Within DFT-PBEsol, ordered Mg2Ge0.5Sn0.5 (space group No. 166) is found to have a bulk modulus B0 of 48 GPa.

RbNaCd2P2 (space group No. 99) was studied in PET-MAD-S 1.6 (machine-learned potential), where its bulk modulus B0 equals 26 GPa.

TiNbAl2 (space group No. 123) was studied in DFT-PBEsol, where its bulk modulus B0 equals 139 GPa.

NaSr2InI5Br (space group No. 1) was studied in DFT-PBEsol, where its bulk modulus B0 equals 16 GPa.

Within DFT-PBEsol, Y3IrZn2 (space group No. 123) is found to have a bulk modulus B0 of 84 GPa.

MgSbAs (space group No. 33) was studied in PET-OMat-S (machine-learned potential), where its bulk modulus B0 equals 37 GPa.

TaMo3 (space group No. 123) was studied in DFT-PBEsol, where its bulk modulus B0 equals 264 GPa.

Within PET-OMAD-S (machine-learned potential), NbTiVSi6 (space group No. 42) is found to have a bulk modulus B0 of 153 GPa.

Within PET-OMAD-S (machine-learned potential), Ti3VC2As2 (space group No. 156) is found to have a bulk modulus B0 of 175 GPa.

CsKTe (space group No. 166) was studied in MACE-MPA-0 (machine-learned potential), where its bulk modulus B0 equals 11 GPa.

Ta3PtN (space group No. 221) was studied in DFT-PBEsol, where its bulk modulus B0 equals 280 GPa.

Within DFT-PBEsol, ScZrIn6 (space group No. 123) is found to have a bulk modulus B0 of 75 GPa.

Within DFT-PBEsol, MgZrIrIn (space group No. 216) is found to have a bulk modulus B0 of 142 GPa.

Within DFT-PBEsol, CdAlBiTe (space group No. 160) is found to have a bulk modulus B0 of 42 GPa.

hcp Fe (space group P63/mmc) was studied in DFT-PBEsol, where its bulk modulus B0 equals 328 GPa. Experiment gives Fe (Im-3m) a bulk modulus of 169.8 GPa (293 K, soft iron).

GaAl2PAs2 (space group No. 119) was studied in DFT-PBEsol, where its bulk modulus B0 equals 76 GPa.